Calculated properties

Task: estimate the r²SCAN result for LaFeN2(10-10) (P3121) (N termination above LaFe, from the bulk band edges).
Answer: EA 2.50 eV

Task: estimate the r²SCAN+rVV10 result for HgGa4As4Se(11-20) (R3m) (HgGa4As4Se termination above HgGa4As4Se).
Answer: mean in-plane tensile surface stress 0.8 N/m

Task: estimate the HSE result for the (101) surface of indium monoxide (InO) (I4/mmm) (O termination above In, from the bulk band edges).
Answer: EA 3.88 eV

Q: What does HSE give for the point defect V_Br in barium hydroxybromide (Ba(OH)Br) (Pnma)?
A: The (0/+) thermodynamic transition level above the valence band edge is 4.62 eV, the donor ionization energy (0/+) is 1.13 eV, the acceptor ionization energy (-/0) is 5.39 eV and the (-/0) thermodynamic transition level below the conduction band edge is 0.36 eV.

Task: estimate the HSE result for the point defect H_i in diindium triselenide (In2Se3) (Imm2).
Answer: (0/+) thermodynamic transition level above the valence band edge 1.12 eV and donor ionization energy (0/+) 0.01 eV

Task: estimate the DD-RSH-CAM result for the point defect V_O in Y4Si2O7S3 (I41/amd) (Wyck. 32i, x/a = 0.12, y/b = 0.11, z/c = 0.04) (remark: further charges may be stable).
Answer: (0/2+) thermodynamic transition level above the valence band edge 2.15 eV and (0/2+) thermodynamic transition level below the conduction band edge 2.04 eV

Q: What does r²SCAN with HSE06 band edges give for the point defect F_Te in praseodymium oxytelluride (Pr2O2Te) (I4/mmm) (remark: 4f levels left out)?
A: The (0/+) thermodynamic transition level above the valence band edge is 2.29 eV and the donor ionization energy (0/+) is 0.07 eV.

Task: estimate the r²SCAN with HSE06 band edges result for Zr on Sc's site in MgScGaO4 (Imma) (remark: further charges may be stable).
Answer: spectral width of the emission at T = 300 K (h⁺ capture, initial q = 0) 0.62 eV

Task: estimate the r²SCAN with HSE06 band edges result for the point defect Cu_Al in AgCuAl2O4 (P-6m2) (under the most favorable growth conditions for the defect) (remark: further charges may be stable).
Answer: formation energy ΔEf with the Fermi level at the center of the bandgap 0.47 eV

Q: What does r²SCAN give for ordered Sc1.5Al0.5N(10-11) (P63/mmc) (Sc (out of ScAlN) termination above N, Al (out of ScAlN), Sc, Sc, ScN (out of ScAlN) and N)?
A: The WF is 3.08 eV.

Task: estimate the HSE result for the (10-11) surface of Ba3ZnTa2O9 (P-3m1) (ending in half a plane of ZnO2 over BaO, from the bulk band edges).
Answer: EA 1.39 eV

Q: What does r²SCAN with HSE06 band edges give for Zn vacancy in Zn4Se3S (R3m) (site 3a at 0 0 0.25)?
A: The (2-/-) thermodynamic transition level above the valence band edge is 1.13 eV and the (2-/-) thermodynamic transition level below the conduction band edge is 1.34 eV.

Q: What does r²SCAN give for the point defect V_Pd^{0} in NdMg2Pd9 (P4/mmm) (Wyckoff position 1c at (0.5, 0.5, 0), Pd-rich limit)?
A: The unrelaxed formation energy E_f is 1.16 eV and the change in net magnetisation with 4f moments omitted is 0.0 Bohr magnetons.

Task: estimate the r²SCAN+U result for the (01-12) surface of CrF3 (R-3c) (ending in half a plane of F over F and Cr).
Answer: filled surface-state level above Ev 1.06 eV, offset of the empty surface band minimum below the bulk CBM 0.68 eV and mean in-plane tensile surface stress -0.1 N/m

Task: estimate the r²SCAN result for MnNiAs(10-10) (P-62m) (Mn termination above As).
Answer: WF 4.11 eV

Task: estimate the r²SCAN with HSE06 band edges result for the point defect Te_Sb in antimony(III) oxide (Sb2O3) (Pccn).
Answer: (3-/+) thermodynamic transition level above the valence band edge 2.09 eV and (3-/+) thermodynamic transition level below the conduction band edge 1.10 eV